Calculated properties

- O/Zr(0001) after exposure to 1000 L of O<sub>2</sub> at 300 K: PET-MAD (a learned potential) adsorption energy of the last O atoms added -6.46 eV, mean adsorption energy of oxygen -6.82 eV